tetragonal TiGaSb (P4/nmm)
functional: DFT-r2SCAN
absolute local spin moment on Ti including SOC: 0.41 Bohr magnetons
net spin magnetisation including spin-orbit coupling: 0.58 μB per formula unit

monoclinic CuGeTeO6 (C2/c)
functional: r²SCAN+U
absolute local spin moment on Cu including SOC: 0.77 Bohr magnetons

cubic Fr2CrI6 (Fm-3m)
functional: r²SCAN+U+rVV10
absolute local spin moment on Cr including SOC: 3.19 Bohr magnetons

monoclinic K2CePaSe4 (P2/m)
functional: r²SCAN+rVV10
absolute local spin moment on Ce including SOC: 1.12 Bohr magnetons
absolute local spin moment on Pa including SOC: 1.25 Bohr magnetons
net spin magnetisation including spin-orbit coupling: 2.92 μB per formula unit

orthorhombic LiNpHfS4 (Imma)
functional: DFT-r2SCAN
absolute local spin moment on Np including SOC: 3.42 Bohr magnetons
net spin magnetisation including spin-orbit coupling: 3.87 μB per formula unit

tetragonal Hf2FeZn (P4/mmm)
functional: DFT-r2SCAN
absolute local spin moment on Hf including SOC: 0.27 Bohr magnetons
absolute local spin moment on Fe including SOC: 1.64 Bohr magnetons
net spin magnetisation including spin-orbit coupling: 0.52 μB per formula unit

monoclinic Li2HgPuCl8 (P2/m)
functional: r²SCAN+rVV10
absolute local spin moment on Pu including SOC: 3.65 Bohr magnetons
net spin magnetisation including spin-orbit coupling: 3.84 μB per formula unit

cubic K2FeNpO6 (Fm-3m)
functional: r²SCAN+U
absolute local spin moment on Fe including SOC: 3.97 Bohr magnetons

tetragonal Fr3WF8 (I-42m)
functional: r²SCAN+U
absolute local spin moment on W including SOC: 0.51 Bohr magnetons
net spin magnetisation including spin-orbit coupling: 0.99 μB per formula unit

RuSbO4 (I41md)
functional: DFT-r2SCAN
absolute local spin moment on Ru including SOC: 0.56 Bohr magnetons

rhombohedral Ca2Ir3Zn (R-3m)
functional: DFT-r2SCAN
absolute local spin moment on Ir including SOC: 0.00 Bohr magnetons

hexagonal V3Ir2Ga3 (P-62m)
functional: DFT-r2SCAN
absolute local spin moment on V including SOC: 0.86 Bohr magnetons